DFT results

Ba6IrAu (space group C2/m), (010) surface by r²SCAN (remark: on (010), next to Ba) -> r2SCAN energy of H2 fragments coadsorbed on neighboring sites -1.04 eV